First-principles data

formula	symmetry	case	theory	remark	E_vac − E_F [eV]
Y2ScMgO (110)	#123	outermost layer ScMgO, subsurface 2 Y	r²SCAN	-	3.03
Sc3CuS	Cmcm	(001) surface, ending in ScCu over Sc	r²SCAN	-	3.60
Ca5Al2Bi6 (120)	#55	outermost layer CaBi, subsurface 2 Bi	r2SCAN+rVV10	-	4.23
C14 HfFe2 (10-11)	-	outermost layer Hf, subsurface 2 Fe	r²SCAN	-	3.86
Y2AgSe (110)	#63	outermost layer Ag, subsurface Y	r²SCAN	-	3.39
NpRh2Ge2 (103)	#139	outermost layer Rh, subsurface Ge	r²SCAN	-	4.15
AgSn2Sb3 (11-1)	#9	outermost layer a half layer of AgSn, subsurface Sb and Sb	r2SCAN+rVV10	-	4.54
EuTl3 (110)	#221	outermost layer a half layer of Tl, subsurface EuTl	r²SCAN	-	3.60
SrAgAs (0001)	#194	outermost layer a half layer of Sr, subsurface AgAs	r²SCAN	The ionisation energy lies outside the usual range, so it may be wrong	1.46
LaPt2Zn3 (10-11)	#191	outermost layer Pt, subsurface LaZn2	r²SCAN	-	3.80
Er2Rh3Si (0001)	#166	outermost layer a half layer of Si, subsurface Er	r²SCAN	-	3.06
anti-Th3P4-type Pr4Bi3 (100)	-	outermost layer a half layer of Pr, subsurface Bi	r2SCAN+rVV10	-	3.03
Nb2InC MAX phase (10-11)	#194	outermost layer In, subsurface Nb and C	r²SCAN	-	4.08
VW2Al (100)	#40	outermost layer a half layer of W, subsurface VWAl	r²SCAN	-	4.10
PdSi3P4 (110)	#121	outermost layer PdSiP2, subsurface Si2P2	r²SCAN	-	5.05
La2Fe2Si2C (100)	#12	outermost layer FeSi, subsurface FeSi	r²SCAN	-	4.53
CaZn	Cmcm	(110) surface, ending in Ca over Zn	r²SCAN	-	2.55
Sc3Pt2Au (100)	#123	outermost layer Pt2Au, subsurface 3 Sc	r²SCAN	-	4.64
Ruddlesden-Popper Sr3Fe2O7 (103)	-	outermost layer a half layer of FeO, subsurface a half layer of Sr, O, a half layer of FeO and O	r²SCAN	-	4.56
Co2VAl (111)	#225	outermost layer a half layer of Co, subsurface V	r²SCAN	-	4.35
SrIrPtSn2	P4/nmm	(001) surface, ending in half a plane of Sr over Ir	r²SCAN	-	2.82
Ir6Sn5B2 (10-11)	#189	outermost layer a half layer of Sn, subsurface Ir2SnB	r²SCAN	-	4.61
Sc6VO12 (0001)	#148	outermost layer 3 O, subsurface 3 O and 3 Sc	r²SCAN	-	6.56
Ba2IrPtZn6	Fm-3m	(111) surface, ending in BaZn3 over Ir	r²SCAN	-	2.43
SrPdIn2	Cmcm	(001) surface, ending in In over In	r²SCAN	-	4.10
TaW7	P4/mmm	(101) surface, ending in TaW over 2 W	r²SCAN	-	3.94
ErTiGe (100)	#129	outermost layer ErTiGe, subsurface ErTiGe	r²SCAN	-	3.57
TiV3O9 (10-1)	#15	outermost layer O, subsurface O	r²SCAN	-	6.20
SrCaPd2Zn (001)	#44	outermost layer Sr, subsurface Pd2Zn	r²SCAN	-	2.24
Zr3Fe2Si3	Cmcm	(001) surface, ending in ZrSi over Zr	r²SCAN	-	3.64
La3Pt3Bi4	I-43d	(100) surface, ending in LaPt over 2 Bi	r2SCAN+rVV10	-	3.74
TaPtAl (100)	#216	outermost layer Pt, subsurface TaAl	r²SCAN	-	4.73